{"formula": "clean Ru(0001) surface", "case": "Ru atom (bonded to 8 C, and to 3 Ru of the surface) of intact adsorbed (benzene)(1,3-cyclohexadiene)ruthenium, at a coverage of 0.99/nm²", "xc": "PBEsol ΔSCF on r2SCAN+rVV10 geometries", "remark": "not checked against measurements; partly dissociated, with a bond stretched by over 18%; at best metastable, as a reacted form is lower; less sure for a transition metal in a compound", "core-level Ru 3d5/2 binding-energy shift (relative to Ru bonded to 10 C in gaseous Ru(C6H6)(chd), after adding the adsorbate-free surface's work function) [eV]": -0.18}
{"formula": "CH3CH2CH3/Ir(111) adsorption system", "xc": "rev-vdW-DF2", "remark": "this method missed its lab check on binding energies", "harmonic Gibbs free energy of adsorption at 10 Pa and 200 °C [eV]": 0.65, "harmonic Gibbs free energy of adsorption at 10 Pa and 300 °C [eV]": 0.88, "harmonic Gibbs free energy of adsorption at 10 Pa and 400 °C [eV]": 1.09}
{"formula": "amorphous In-Zn oxide (In:Zn = 5:1)", "case": "In atom (bonded to 5 O; 3.11 Å from the defect) at interstitial H (charge -1; as H on metal; nearest metals In at 1.8 Å, In at 2.6 Å, In at 2.7 Å, In at 3.0 Å and In at 3.1 Å)", "xc": "DFT-r2SCAN", "remark": "not checked against measurements; a learned potential made the glass; usually not the lowest form at this charge; without the cell's charged background, about 0.2 eV higher per unit of positive charge; with the core hole its sign may differ", "initial-state In 1s binding energy relative to the average for indium in the defect-free film [eV]": 0.15, "change in the atom's initial-state In 1s binding energy on introducing the defect [eV]": -0.05}
{"formula": "(001)-oriented TiO2/SnO2 superlattice in the rutile structure", "case": "3 and 1 cation planes in turn, stress-free, space group Imma, the ideal rutile cell's axes a ≤ b, single domain at 0 K and fixed strain", "xc": "DFT (LDA)", "remark": "the same calculation in r2SCAN+rVV10 missed its lab check; undoped rutile TiO2 comes out much too soft", "avg. static dielectric constant κ": 135, "static dielectric constant along the stacking direction": 148, "static dielectric constant along a": 128, "b-axis static dielectric constant": 128, "static dielectric constant along c": 148}
{"formula": "gaseous MoClI", "case": "name: chloroiodomolybdenum", "xc": "r2SCAN-D4//ωB97X-D3(BJ)", "remark": "not checked against measurements", "vertical ionization potential [eV]": 8.27, "adiabatic ionization potential [eV]": 8.24, "adiabatic electron affinity (AEA) [eV]": 2.57}
{"formula": "hydroxylated α-Al2O3(0001) surface with 15.3 bridging OH groups per nm²", "case": "C atom (in C13H17HfO; bonded to H, 2 C and Hf; C-C 1.45 to 1.46 Å, C-Hf 2.49 Å) of the adsorbed product of the step O-H* + Hf(MeCp)2Me(OMe) → O-Hf(MeCp)2(OMe)* + CH4, at a coverage of 0.73/nm²", "xc": "r2SCAN on r2SCAN+rVV10 geometries", "remark": "the product may have lower forms", "ground-state Bader charge of C [e]": -0.34, "final-state partial charge on C from Bader analysis, including the charge of the core hole [e]": -1.28, "screening electrons gained by the adsorbate with the core hole (Bader count, which overstates charge transfer)": 0.13}
{"formula": "gaseous CH3CH", "xc": "ωB97M-V//ωB97X-D3(BJ)", "remark": "not checked against measurements; a ground state's spin is unsure", "adiabatic ionization energy (AIE) including structural rearrangement of the cation [eV]": 7.18}
{"formula": "an extra Mg atom in silicon-rich hydrogenated amorphous silicon nitride (SiN:H) with 13% H", "case": "charge +2, Fermi level at mid-gap, mean over cells' lowest sites", "xc": "PBEsol on r2SCAN geometries", "remark": "not checked against measurements; the glass is a bond-switching model", "dissolution energy relative to bulk Mg [eV]": 0.58, "insertion energy relative to an isolated Mg atom [eV]": -1.13}